Calculated properties

PBE0-D3(BJ)/SMD//B3LYP-D4 run on aqueous cleavage of the Sb-O bond of Sb(OH)2-OSb(OH)2 (a cluster model of the native oxide of a III-V compound of Sb) by H3PO4, extra explicit waters: 3, etchant: 1 M, mechanism: associative (remark: this method missed its lab check; the change with temperature is unreliable) finished: base-10 logarithm of the per-bond Eyring rate in s⁻¹ at 80 °C and an etchant concentration of 1 mol L⁻¹ = 9.3, base-10 logarithm of the per-bond Eyring rate in s⁻¹ at 160 °C and an etchant concentration of 1 mol L⁻¹ = 7.7
r2SCAN run on Al2Ca [Fd-3m, cubic], interstitial aluminum (Al_i), (Al-Al)_Al split interstitial, lowest-energy form found finished: relaxation volume in a 96-site supercell = 33.9 Å³
r²SCAN+rVV10//rev-vdW-DF2 run on SiCl4/NiSi2(111) (Si-terminated) (remark: the same calculation in rev-vdW-DF2 missed its lab check) finished: adsorption energy, with more negative values meaning stronger binding = -0.42 eV, formation energy referenced to gas-phase HCl, SiH4 and H2 = -3.75 eV
r²SCAN on HSE06 geometries run on HfZrO4 [Pc, monoclinic], hydrogen interstitial defect neighboring a hydrogen interstitial defect (H_i–H_i), polar orthorhombic phase, Hf and Zr in alternate (001) planes, charge -1, spin 1/2, about C1 symmetry, nucleus: Zr with 7 O at 2.06 to 2.33 Å and 1 H at 2.22 Å, 3.71 Å from the atom with the most spin (remark: not checked against measurements; this charge is never the stable one) finished: e²qQ/h (⁹¹Zr) = -19.0 MHz